First-principles data

Calculations on B$_2$PN (#115) with SevenNet-l3i5 (machine-learned potential) yield an alloy formation enthalpy from the F-43m parent compounds BN and BP of 472.0 meV per atom.